When the band of the O-H stretch of hydrogen-bonded OH bonded to two Hf (the higher in wavenumber of 2 such; one mode per cell) at the reacting site after the step N-H* + HfCl4 → N-HfCl3* + HCl on aminated monoclinic HfO$_{2}$(001) with 3.8 bridging NH$_{2}$ and 3.8 bridging OH per nm² (1.1 nm² cell) is calculated with DFT (PBEsol) (remark: not checked against measurements; the product may have lower forms), the out-of-plane IR intensity per cell is 0.7 km/mol.
We ran RPBE//rev-vdW-DF2 on cyclo[CH(SiI)CHCHCHCH]* → (Cp)* + SiI* on the Si/Ti-terminated C54-TiSi$_{2}$(131) surface (axes a < b < c) (remark: not checked against measurements) and found that its reaction energy relative to isolated adsorbed species, without coadsorbate interactions is -1.61 eV.
We ran PBE0-D3(BJ) on r²SCAN+rVV10 geometries on one He atom in amorphous SnO2 (at one cell's lowest site, centred 2.41 Å from the nearest atom of the undisturbed glass, closest contact He to O 2.47 Å) (remark: not checked against measurements; a learned potential made the glass) and found that its energy of solution from the gas phase (negative if energetically favourable) is 0.13 eV.
When gaseous Sr(C5Me5)2 (name: bis(pentamethylcyclopentadienyl)strontium) is calculated with binary-encounter-Bethe (BEB) theory on Hartree-Fock orbitals with an ωB97M-V threshold (remark: this method missed its lab check), the total electron-impact ionization cross section at the peak is 52.3 Å².
We ran DFT (PBEsol) on diffusion of the Co self-interstitial along the coincidence interface of B20 CoSi(001) with Ta-terminated WC-type TaN(0001) (matched at 8:21 surface cells, rotated by 0°, TaN strained by -0.5% and -1.5%) (remark: the same calculation in r2SCAN missed its lab check; an idealized interface; the defect's lowest form includes an antisite, and might come apart; not relaxed in its magnetic state; the interface was relaxed in a higher electronic state) and found that its energy barrier to migration along [100] is 2.11 eV, its energy barrier to migration along [010] is 2.11 eV, its migration barrier along the easiest direction, referenced to bulk is 0.82 eV and its migration barrier in the easiest direction minus the bulk's, plus the segregation energy is -2.42 eV.
We ran HSE06+rVV10 on r²SCAN+rVV10 geometries on one Hf atom on unsupported monolayer h-BN with a hole formed by removing one N and its three neighbours, its 6 rim atoms replaced with O (remark: not checked against measurements; assumes that the spin changes freely) and found that its through-plane migration barrier across the sheet from the landing site is 0.48 eV.
We ran HISS on Mg on Si's site next to a vacancy of Si in 4H-SiC (P63mc) (on the quasi-cubic site of Si and the quasi-cubic site of Si, net spin 0 μB at charge 0 and 1 μB at charge -1, in a metastable form at charge -1) (remark: the same atoms are lower as another defect; the spin is unsure; may be a broken-symmetry spin state; this method missed its lab check) and found that its (0/−) level relative to the valence band maximum is 2.06 eV and its (0/−) level's depth below the conduction band minimum is 1.62 eV.
When an aluminum–fluorine defect pair (Al$_{\mathrm{Ga}}$–F$_{\mathrm{i}}$) in InGaZnO$_{4}$ (P2/m, #10) (with its cations ordered, net spin 2 μB at charge +1 and 1 μB at charge 0) is calculated with DFT (r2SCAN) (remark: the same atoms are lower as another defect; one charge would lose its carrier to a band), the configuration-coordinate difference ΔQ between the q = +1 and q = 0 equilibrium geometries is 3.71 amu^½ Å and the maximum displacement of any atom between the q = +1 and q = 0 geometries is 0.31 Å.
When rutile GeO$_{2}$ (P42/mnm) with a 6.25% Si fraction on the Ge sublattice (2.2×10²¹ cm⁻³) (periodic array of neutral dopants, at the undoped r2SCAN lattice, no spin-orbit coupling) is calculated with LAK on r²SCAN geometries (remark: not checked against measurements), the number of mobile carriers per dopant in the bands of the host is 0.00.
We ran PBEsol on rescaled r²SCAN geometries on a substrate-free layer, 0.73 nm thick, parallel to the (110) plane of Ta$_{2}$Si (I4/mcm, #140) (7 atomic layers, both faces Ta-terminated and cut 0.75 Å above the next Si layer) (remark: not checked against measurements) and found that its energy per atom relative to the bulk crystal at 0 K (excess atoms referenced to diamond-structure Si) is 0.606 eV atom⁻¹ and its 0 K surface excess energy per nominal area with a diamond-cubic silicon reservoir for off-stoichiometric atoms is 2.22 J m⁻².
When Be migration by the vacancy mechanism in MoN (Pnma) (on Mo's site, paired with a vacancy of Mo, axes b < c < a) is calculated with RPBE on r²SCAN geometries (remark: the same calculation in r2SCAN missed its lab check; the perfect host can distort, which makes this less sure; a structure wasn't relaxed in its final electronic state), the Q at fixed vacancy concentration is 1.86 eV.
We ran HSE06 on r²SCAN geometries on a Ga atom (bonded to 4 O; to 5 O without the defect; 2.31 Å from the defect) at an O vacancy (charge +2; the missing O was bonded to 3 In and 1 Ga; nearest metals In at 2.0 Å, In at 2.1 Å, Ga at 2.3 Å, In at 2.5 Å and Ga at 3.3 Å) in amorphous indium gallium oxide with an atomic In:Ga ratio of 1:1 (remark: such values missed their lab check; a learned potential made the glass) and found that its gallium-71 quadrupolar coupling C_Q is 32.0 MHz.
When the first transition state in the aqueous cleavage of the Ga-N bond of GaF2(H2O)-NHGa(OH)2(H2O) (a cluster model of GaN) by H2O2 (keeping its O-O bond) (3 further explicit waters, etchant at 1 mol/L, a path on which the metal first binds the new group; at this point: 2 Ga-O bonds form and H transfer) is calculated with ωB97M-V/SMD//B3LYP-D4, the Ga-N WBO (bond to leaving group) is 0.54, the partial charge on the central Ga from IAO population analysis is 1.37 e, the IAO charge q(N) of the leaving atom is -0.94 e and the Wiberg bond index (WBI) for the incipient Ga–O bond is 0.11.
When an O vacancy–H complex in the interface region of Al$_{2}$O$_{3}$ on the As-terminated (001) surface of In$_{0.5}$Ga$_{0.5}$As (1.0 Å into the amorphous Al2O3 from interface 1, the upper As-terminated (001) face of In0.5Ga0.5As against Al2O3) is calculated with hybrid DFT (HSE06) (remark: one site in one model; this method missed its lab check), the Fermi-contact term A$_{iso}$ for Al-27, atom of highest spin density, q = 0 is 590.1 MHz.
When the product-side complex of the gas-phase silylation Nb(N(CH$_{3}$)$_{2}$)5 + Si$_{2}$H$_{6}$ = Nb(N(CH$_{3}$)$_{2}$)4(SiH$_{3}$) + SiH$_{3}$N(CH$_{3}$)$_{2}$ (singlet) is calculated with PBE0-D3(BJ)//ωB97X-D3(BJ) (remark: not checked against measurements), the enthalpy relative to the separated reactants at 298 K is -10.9 kJ/mol.
We ran r²SCAN ΔSCF on r²SCAN+rVV10 geometries on a C atom (in C12H29N3Ta; bonded to 3 H and C; one of 7 alike) of the adsorbed product of the step O-H* + Ta(NtBu)(NEt2)3 → O-Ta(NtBu)(NEt2)2* + HNEt2 on amorphous Ta2O5 with 4.7 OH per nm² (coverage 0.79 per nm²) (remark: its lab check passed, but had no case like this; one small patch, and a learned potential made the glass; the surface is metastable, as it has a lower form; the product may have lower forms) and found that its C 1s binding energy (referenced to the vacuum level of the adsorbate-free surface, calibrated to one measured line) is 288.77 eV.
We ran r²SCAN molecular dynamics on a primary knock-on nitrogen atom in Si$_{2}$N$_{2}$O (sinoite structure, axes c < b < a, bonded to 3 Si, 200-atom cell at 0 K, kicked about 3° off the line of one of its bonds, towards that neighbour, 3° from pointing at a bonded neighbour, 167° from the c axis, on a line that passes 0.1 Å from the Si atom 1.7 Å ahead, one trajectory after a recoil of 74 eV) and found that its d$_{min}$(O–Si) reached in the cell is 1.40 Å and its Si–Si distance of closest approach in the simulation cell is 1.83 Å.
We ran DFT (r2SCAN) on a hydrogen interstitial (H$_{\mathrm{i}}$) in distorted-rutile NbO$_{2}$ (I4$_{1}$/a, #88) (remark: this charge state isn't settled) and found that its r$_{min}$(H–O), charge state q = +1 is 0.98 Å and its r$_{min}$(H–Nb), charge state q = -1 is 1.85 Å.
When the reaction SiH3N(CH3)2* → N(CH3)2* + SiH3* on Ni-terminated δ-Ni2Si(100) (axes b < a < c) precovered with 5.7 Cl per nm² (1.05 nm² cell) is calculated with harmonic transition-state theory on r²SCAN+rVV10//rev-vdW-DF2 (remark: the same calculation in rev-vdW-DF2 missed its lab check on clean surfaces' barriers; the layer rearranges into a higher form than its reference, and a lower one may exist; it may split as it lands; may be too fast, as any rise to the separated fragments isn't counted), the log10 of the forward rate coefficient in s⁻¹ at 200 °C is 3.0, the log10 of the forward rate coefficient in s⁻¹ at 300 °C is 4.4 and the log10 of the forward rate coefficient in s⁻¹ at 400 °C is 5.4.
When an isolated Zn adatom on Ir(111) is calculated with transition-state theory on r²SCAN+rVV10 (remark: this method missed its lab check on barriers), the hopping rate per path in the easiest direction at 25 °C is 8.3e+09 s⁻¹, the hopping rate per path in the easiest direction at 100 °C is 2.5e+10 s⁻¹ and the hopping rate per path in the easiest direction at 250 °C is 9.1e+10 s⁻¹.
When perovskite-phase BaTiO$_{3}$ with Bi occupying 4 of the Ba sites and Sc occupying 4 of the Ti sites in 8 formula units (one quasi-random cell, stress-free, space group Cc, pseudocubic axes a ≤ b ≤ c) is calculated with r²SCAN+rVV10 (remark: not checked against measurements), the cell parameter a is 4.003 Å, the length of lattice vector b is 4.003 Å, the unit cell parameter c is 4.199 Å, the V per formula unit is 67.28 Å³, the average cation–anion–cation bond angle between linked octahedra is 163.4 degrees and the maximum lattice angle deviation from 90° is 0.5 degrees.
We ran ωB97M-V/C-PCM//B3LYP-D4 on aqueous-phase Si–Ge bond scission by HF + H$_{3}$O⁺ in the SiGe model cluster SiH$_{2}$(OH)-GeH$_{3}$ (3 further explicit waters, etchant at 1 mol/L, its parts already together, associative path) (remark: this method missed its lab check) and found that its G$_{rel}$ of the reactant complex (RC) at 25 °C, with the infinitely separated reactants set to zero is 32.5 kJ/mol, its ΔG at 25 °C from the separated reactants to the first transition state (Si–F bond formation with hydrogen transfer) is 81.0 kJ/mol, its Gibbs free energy of the intermediate (adduct) relative to the separated reactants at 25 °C is 82.5 kJ/mol, its ΔG(TS2, Si–Ge cleavage + 2 H transfers) vs. separated reactants at 25 °C is 103.8 kJ/mol and its Gibbs energy ΔG of the post-reactive complex relative to the reactants at infinite separation (25 °C) is -87.6 kJ/mol.
We ran PBE0-D3(BJ)/SMD//B3LYP-D4 on the aqueous cleavage of the Si-O bond of Si(CH3)2(OH)-OH (a cluster model of a low-k organosilicate) by OH⁻ (3 further explicit waters, etchant at 1 mol/L, associative path) (remark: this method missed its lab check; the change with temperature is unreliable) and found that its log₁₀(k$_{TST}$/s⁻¹) per bond (80 °C, [etchant] = 1 M) is 1.2.
When vanadium on the aluminum site in α-Al$_{2}$O$_{3}$ (R$\bar{3}$c, #167) (charge 0, spin 1, about C3 symmetry, nucleus: O with 4 Al at 1.85 to 1.97 Å, 3.89 Å from the atom with the most spin, mean of 3 alike) is calculated with PBEsol on HSE06 geometries, the ¹⁷O Fermi contact term is -0.64 MHz, the ¹⁷O dipolar hyperfine coupling T (A∥ = a$_{iso}$ + 2T) is -0.21 MHz, the quadrupolar coupling constant χ of oxygen-17 is 2.18 MHz and the atomic spin population (Voronoi partitioning) is 0.001 electrons.
We ran rev-vdW-DF2//r²SCAN+rVV10 on the reaction HfCl3* + F* → Hf vacancy + HfFCl3(g) at a top Hf atom (originally bonded to 6 F) on HfF4(-111) (1.78 nm² cell) (remark: not checked against measurements; a state may be metastable) and found that its energy cost of releasing the etch product from the surface into the gas phase is 2.00 eV.
When the reaction Ge-Se + HCl → Ge-Cl + H-Se of one molecule with one Ge-Se bond in GeSe glass (mean over 3 typical bonds) is calculated with r²SCAN on r²SCAN+rVV10 geometries (remark: barely checked against measurements; a learned potential made the glass; probably about 0.2 eV too low, to judge by coupled cluster on molecules; many such bonds gave no path; at some sites the attacked bond doesn't fully break; at some sites a higher saddle may lie on the way), the transition-state energy relative to the gas-phase molecule and pristine glass is 1.31 eV and the E$_{a}$ (from the molecule's lowest state next to the bond) is 0.87 eV.
When the reaction Co(tmeda)Cl2* → Co(CH3N(CH2)CH2CH2N(CH3)CH3)Cl2* + H* on Co/Si-terminated CoSi(100) precovered with 10.2 H per nm² (1.56 nm² cell, tmeda: tetramethylethylenediamine) is calculated with harmonic transition-state theory on RPBE//rev-vdW-DF2 (remark: may be too fast, as any rise to the separated fragments isn't counted; the reactant is unbound in this method, so this means little), the log10 of the forward rate coefficient in s⁻¹ at 200 °C is -3.4, the log10 of the forward rate coefficient in s⁻¹ at 300 °C is -0.5 and the log10 of the forward rate coefficient in s⁻¹ at 400 °C is 1.6.
When F at a vacancy trap site in Os (P6$_{3}$/mmc, #194) (F next to 3 Os, including the vacancy's formation, F taken from HF with release of H2) is calculated with DFT (r2SCAN) (remark: not checked against measurements), the energy of solution ΔE$_{sol}$ (ZPE not included) is 5.77 eV and the heat of solution with zero-point correction is 5.71 eV.
When the etch step (*Si)2SiBr2 + Br(g) → (*Si)SiBr3 + *Si• (Br• breaking the Si-Si back bond; once the site has reacted with 1 Br2) on dimer-reconstructed Si(100)-(2×1) surface with each dimer atom capped by one Br (1.18 nm² cell) is calculated with HSE06-D3(BJ)//r²SCAN+rVV10 (remark: this method missed its lab check on barriers; includes the strain of a crowded layer; its electronic state is in doubt; one ligand starts as a bridge to another atom; semilocal DFT tends to lower or remove radicals' barriers), the overall energy barrier (largest energy rise from any state to any later state) is 0.68 eV.
When hydrogen transfer from adsorbed SiHF$_{2}$ to the Si-terminated HfSi(210) surface (b < c < a setting) to form adsorbed SiF$_{2}$ is calculated with harmonic transition-state theory on rev-vdW-DF2 (remark: this method missed its lab check on barriers), the log10 of the forward rate coefficient in s⁻¹ at 200 °C is 10.6, the log10 of the forward rate coefficient in s⁻¹ at 300 °C is 11.0, the log10 of the forward rate coefficient in s⁻¹ at 400 °C is 11.3 and the log10 k$_{b}$ (s⁻¹ per site, unit coverages) at 300 °C is 11.5.
When gaseous S(OEt)2 (name: diethoxosulfur) is calculated with ωB97M-V without VV10//ωB97X-D3(BJ) (remark: not checked against measurements), the isotropic static electronic polarizability is 12.5 Å³.
We ran RPBE on rescaled r²SCAN geometries on one additional N atom incorporated in an amorphous Ta$_{50}$Si$_{20}$N$_{30}$ matrix (mean over cells, without zero-point energy) (remark: not checked against measurements; exchange with the host's own atoms wasn't searched, and may be easier; for H in metallic glasses such barriers are mostly above the measured ones; a learned potential made the glass) and found that its overall activation barrier per atom for permeation from N$_{2}$ in the gas phase is 1.17 eV.